## La$_2$SnCl$_2$ (P$\bar{3}$m1)
HSE06 results
theoretical least direct gap: 1.05 eV

## K$_2$SnBr$_6$ (R$\bar{3}$)
HSE06 results
theoretical least direct gap: 2.60 eV

## K$_3$SeS$_2$ (P$\bar{6}$2m)
HSE06 results
theoretical least direct gap: 2.42 eV

## Ag$_2$SnSiSe$_4$ (I222)
r2SCAN+rVV10 results
theoretical least direct gap: 0.56 eV

## LiNiRuF6 (R3)
HSE06 results
theoretical least direct gap: 2.83 eV

## KAsF$_6$ (R$\bar{3}$)
HSE06 results
theoretical least direct gap: 8.24 eV

## Ba(OH)$_2$ (Cm)
r2SCAN+rVV10 results
theoretical least direct gap: 4.00 eV

## SrCuN (Pnma)
HSE06 results
theoretical least direct gap: 1.16 eV

## TlAuS$_2$ (C2/c)
HSE06 results
theoretical least direct gap: 1.35 eV

## CsReF$_4$ (I4/mcm)
HSE06 results
theoretical least direct gap: 3.41 eV

## CaGeF$_6$ (R$\bar{3}$)
r2SCAN results
theoretical least direct gap: 7.52 eV

## ZnGaO(PO$_4$) (C2/m)
HSE06 results
theoretical least direct gap: 5.25 eV

## KSrTiNbO6 (Pmn21)
r2SCAN results
theoretical least direct gap: 2.51 eV

## elpasolite BiF6NaRb2
HSE06 results
theoretical least direct gap: 6.50 eV

## NaSrSb (P-62m)
BEEF-vdW results
theoretical least direct gap: 1.04 eV

## RuP$_3$ (P$\bar{1}$)
HSE06 results
theoretical least direct gap: 1.75 eV